Calculated properties

Q: What does DFT-HSE06 give for the F_O-N_O associate in hafnon (HfO4Si) (charge +1, spin 1/2, about Cs symmetry, nucleus: O with 1 Si at 1.63 Å and 2 Hf at 2.11 to 2.29 Å, 2.76 Å from the atom with the most spin, mean of 2 alike) (remark: the sign means little, as η is near 1)?
A: The ¹⁷O quadrupole coupling constant is -2.78 MHz and the asymmetry parameter of the electric-field-gradient (EFG) tensor is 0.91.

Q: What does r²SCAN+rVV10 give for RuO4 on the bare CoSi2(111) surface, terminated by a complete Si-Co-Si trilayer (coverage 0.91 per nm², intact) (remark: not checked against measurements; partly dissociated, with a bond stretched by over 18%; at best metastable, as a reacted form is lower in r2SCAN+rVV10; a bond of the surface opens)?
A: The ΔE_ads (negative means binding) is -7.10 eV.